DFT results

When HfCrKS4 [P2/m] is calculated with r²SCAN, the band center ε_3p − E_VBM of occupied S states is -2.52 eV.